Within detailed balance with unit sticking on r2SCAN+rVV10//rev-vdW-DF2, Ru(0001) with adsorbed Si(CH₃)₃(OH) (remark: the same calculation in rev-vdW-DF2 missed its lab check on binding energies) is found to have a log10 of the desorption rate constant in s⁻¹ (200 °C) of 5.3, a log10 of the desorption rate constant in s⁻¹ (300 °C) of 7.2 and a log10 of the desorption rate constant in s⁻¹ (400 °C) of 8.5.
Within detailed balance with unit sticking on optB88-vdW//rev-vdW-DF2, adsorbed MoF₃ on Si-terminated tetragonal MoSi₂(112) (remark: the same calculation in rev-vdW-DF2 missed its lab check on binding energies) is found to have a log10 of the desorption rate constant in s⁻¹ (200 °C) of -17.3, a log10 of the desorption rate constant in s⁻¹ (300 °C) of -11.1 and a log10 of the desorption rate constant in s⁻¹ (400 °C) of -6.8.
Within detailed balance with unit sticking on RPBE//rev-vdW-DF2, AlBrCl₂ adsorbed on Al-terminated γ-TiAl(110) (remark: the same calculation in rev-vdW-DF2 missed its lab check on binding energies) is found to have a log10 of the desorption rate constant in s⁻¹ (200 °C) of 4.8, a log10 of the desorption rate constant in s⁻¹ (300 °C) of 6.9 and a log10 of the desorption rate constant in s⁻¹ (400 °C) of 8.3.
Ni(111) with adsorbed CH₃C(O)NCH₂ was studied in detailed balance with unit sticking on optB88-vdW//rev-vdW-DF2 (remark: the same calculation in rev-vdW-DF2 missed its lab check on binding energies), where its log10 of the desorption rate constant in s⁻¹ (200 °C) equals -3.6, its log10 of the desorption rate constant in s⁻¹ (300 °C) equals 0.3 and its log10 of the desorption rate constant in s⁻¹ (400 °C) equals 3.0.
CH₂CHNH₂ on the Si-terminated (111) surface of NiSi₂ was studied in detailed balance with unit sticking on r2SCAN+rVV10//rev-vdW-DF2 (remark: the same calculation in rev-vdW-DF2 missed its lab check on binding energies), where its log10 of the desorption rate constant in s⁻¹ (200 °C) equals 6.2, its log10 of the desorption rate constant in s⁻¹ (300 °C) equals 8.4 and its log10 of the desorption rate constant in s⁻¹ (400 °C) equals 9.9.
Pt(111) with adsorbed CH₂C(OH)CHCO was studied in detailed balance with unit sticking on r2SCAN+rVV10//rev-vdW-DF2 (remark: the same calculation in rev-vdW-DF2 missed its lab check on binding energies), where its log10 of the desorption rate constant in s⁻¹ (200 °C) equals -15.8, its log10 of the desorption rate constant in s⁻¹ (300 °C) equals -9.7 and its log10 of the desorption rate constant in s⁻¹ (400 °C) equals -5.4.
CH₃NCH₂ adsorbed on the TiSi₂ (131) facet terminated by silicon and titanium (C54 structure, a axis shortest, c axis longest) was studied in detailed balance with unit sticking on rev-vdW-DF2 (remark: this method missed its lab check on binding energies), where its log10 of the desorption rate constant in s⁻¹ (200 °C) equals -4.5, its log10 of the desorption rate constant in s⁻¹ (300 °C) equals -0.5 and its log10 of the desorption rate constant in s⁻¹ (400 °C) equals 2.2.
BH₂OC(CF₃)(CHC(CF₃)(O))* on Ir(111) was studied in detailed balance with unit sticking on rev-vdW-DF2 (remark: this method missed its lab check on binding energies; a bond is so stretched that an adsorbate may be little more than its pieces; some starts fell apart, so it may be short-lived), where its log10 of the desorption rate constant in s⁻¹ (200 °C) equals -2.9, its log10 of the desorption rate constant in s⁻¹ (300 °C) equals 0.9 and its log10 of the desorption rate constant in s⁻¹ (400 °C) equals 3.6.
Within detailed balance with unit sticking on RPBE//rev-vdW-DF2, RhCp(CO)2 adsorbed on Rh(211) (remark: the same calculation in rev-vdW-DF2 missed its lab check on binding energies; a bond is so stretched that an adsorbate may be little more than its pieces) is found to have a log10 of the desorption rate constant in s⁻¹ (200 °C) of -9.0, a log10 of the desorption rate constant in s⁻¹ (300 °C) of -4.2 and a log10 of the desorption rate constant in s⁻¹ (400 °C) of -0.8.
Within detailed balance with unit sticking on r2SCAN+rVV10//rev-vdW-DF2, Ta(CH₃O)₅ on the Si-terminated (10-12) surface of TaSi₂ (remark: the same calculation in rev-vdW-DF2 missed its lab check on binding energies) is found to have a log10 of the desorption rate constant in s⁻¹ (200 °C) of 0.6, a log10 of the desorption rate constant in s⁻¹ (300 °C) of 4.2 and a log10 of the desorption rate constant in s⁻¹ (400 °C) of 6.7.
Within detailed balance with unit sticking on RPBE//rev-vdW-DF2, AlH2(acac) adsorbed on Al-terminated RuAl(100) (acac: acetylacetonate) (remark: the same calculation in rev-vdW-DF2 missed its lab check on binding energies) is found to have a log10 of the desorption rate constant in s⁻¹ (200 °C) of 5.5, a log10 of the desorption rate constant in s⁻¹ (300 °C) of 8.1 and a log10 of the desorption rate constant in s⁻¹ (400 °C) of 10.0.
cyclo[C(CH2CH3)CH2CH2CH2CH] adsorbed on Ni/Si-terminated NiSi(010) (axes b < a < c) was studied in detailed balance with unit sticking on rev-vdW-DF2 (remark: this method missed its lab check on binding energies), where its log10 of the desorption rate constant in s⁻¹ (200 °C) equals -1.3, its log10 of the desorption rate constant in s⁻¹ (300 °C) equals 2.2 and its log10 of the desorption rate constant in s⁻¹ (400 °C) equals 4.6.
the SiCl₃OC(CH₃)(CHC(CH₃)(O)) surface species on (011)-oriented, Si-terminated IrSi (axes chosen so that b < a < c) was studied in detailed balance with unit sticking on rev-vdW-DF2 (remark: this method missed its lab check on binding energies; a lower, chelated state may have been missed), where its log10 of the desorption rate constant in s⁻¹ (200 °C) equals -3.3, its log10 of the desorption rate constant in s⁻¹ (300 °C) equals 0.6 and its log10 of the desorption rate constant in s⁻¹ (400 °C) equals 3.3.
Al(N(CH₃)₂)Cl₂/Al₃Sc(111) (Al/Sc-terminated) was studied in detailed balance with unit sticking on rev-vdW-DF2 (remark: this method missed its lab check on binding energies), where its log10 of the desorption rate constant in s⁻¹ (200 °C) equals -2.7, its log10 of the desorption rate constant in s⁻¹ (300 °C) equals 0.9 and its log10 of the desorption rate constant in s⁻¹ (400 °C) equals 3.4.
Within detailed balance with unit sticking on optB88-vdW//rev-vdW-DF2, adsorbed cyclo[CH₂CH₂CH₂CHCH] on the Al-terminated Al₃Ta(110) surface (remark: the same calculation in rev-vdW-DF2 missed its lab check on binding energies) is found to have a log10 of the desorption rate constant in s⁻¹ (200 °C) of 10.6, a log10 of the desorption rate constant in s⁻¹ (300 °C) of 11.8 and a log10 of the desorption rate constant in s⁻¹ (400 °C) of 12.6.
Mo(321) with adsorbed Mo(C₆H₆)₂ was studied in detailed balance with unit sticking on optB88-vdW//rev-vdW-DF2 (remark: the same calculation in rev-vdW-DF2 missed its lab check on binding energies), where its log10 of the desorption rate constant in s⁻¹ (200 °C) equals -32.8, its log10 of the desorption rate constant in s⁻¹ (300 °C) equals -24.1 and its log10 of the desorption rate constant in s⁻¹ (400 °C) equals -18.1.
Within detailed balance with unit sticking on optB88-vdW//rev-vdW-DF2, Al(CH₃)Br₂ on the Al-terminated (110) surface of Al₃Ti (remark: the same calculation in rev-vdW-DF2 missed its lab check on binding energies) is found to have a log10 of the desorption rate constant in s⁻¹ (200 °C) of -1.9, a log10 of the desorption rate constant in s⁻¹ (300 °C) of 1.3 and a log10 of the desorption rate constant in s⁻¹ (400 °C) of 3.6.
HBr adsorbed on Mo/N-terminated β-Mo2N(001) was studied in detailed balance with unit sticking on optB88-vdW//rev-vdW-DF2 (remark: the same calculation in rev-vdW-DF2 missed its lab check on binding energies; some starts fell apart, so it may be short-lived), where its log10 of the desorption rate constant in s⁻¹ (200 °C) equals 8.9, its log10 of the desorption rate constant in s⁻¹ (300 °C) equals 9.8 and its log10 of the desorption rate constant in s⁻¹ (400 °C) equals 10.5.
Within detailed balance with unit sticking on rev-vdW-DF2, Al(CH3)2Cl adsorbed on W(110) (remark: this method missed its lab check on binding energies; some starts fell apart, so it may be short-lived) is found to have a log10 of the desorption rate constant in s⁻¹ (200 °C) of -3.7, a log10 of the desorption rate constant in s⁻¹ (300 °C) of 0.0 and a log10 of the desorption rate constant in s⁻¹ (400 °C) of 2.6.
a cyclo[C(CH₃)(SiH₃)CHCHCHCH] adsorbate on PtSi(011) with Si termination (axes b < a < c) was studied in detailed balance with unit sticking on r2SCAN+rVV10//rev-vdW-DF2 (remark: the same calculation in rev-vdW-DF2 missed its lab check on binding energies), where its log10 of the desorption rate constant in s⁻¹ (200 °C) equals -4.1, its log10 of the desorption rate constant in s⁻¹ (300 °C) equals -0.2 and its log10 of the desorption rate constant in s⁻¹ (400 °C) equals 2.6.
Within detailed balance with unit sticking on optB88-vdW//rev-vdW-DF2, SiCl₃CH₃/δ-Ni₂Si(100) (Ni-terminated, axes b < a < c) (remark: the same calculation in rev-vdW-DF2 missed its lab check on binding energies) is found to have a log10 of the desorption rate constant in s⁻¹ (200 °C) of 5.7, a log10 of the desorption rate constant in s⁻¹ (300 °C) of 7.6 and a log10 of the desorption rate constant in s⁻¹ (400 °C) of 8.8.
Within detailed balance with unit sticking on r2SCAN+rVV10//rev-vdW-DF2, adsorbed WO₂F on Si-terminated tetragonal WSi₂(112) (remark: the same calculation in rev-vdW-DF2 missed its lab check on binding energies) is found to have a log10 of the desorption rate constant in s⁻¹ (200 °C) of -34.4, a log10 of the desorption rate constant in s⁻¹ (300 °C) of -25.1 and a log10 of the desorption rate constant in s⁻¹ (400 °C) of -18.6.
Al(CH3CH(CH2)CH3)2Cl adsorbed on Al-terminated θ-CuAl2(001) was studied in detailed balance with unit sticking on r2SCAN+rVV10//rev-vdW-DF2 (remark: the same calculation in rev-vdW-DF2 missed its lab check on binding energies), where its log10 of the desorption rate constant in s⁻¹ (200 °C) equals 1.1, its log10 of the desorption rate constant in s⁻¹ (300 °C) equals 4.1 and its log10 of the desorption rate constant in s⁻¹ (400 °C) equals 6.1.
Within detailed balance with unit sticking on r2SCAN+rVV10//rev-vdW-DF2, Al/Ir-terminated IrAl(110) with adsorbed cyclo-C(CHCH₃)CHCHCHCH (remark: the same calculation in rev-vdW-DF2 missed its lab check on binding energies) is found to have a log10 of the desorption rate constant in s⁻¹ (200 °C) of -10.5, a log10 of the desorption rate constant in s⁻¹ (300 °C) of -5.4 and a log10 of the desorption rate constant in s⁻¹ (400 °C) of -1.9.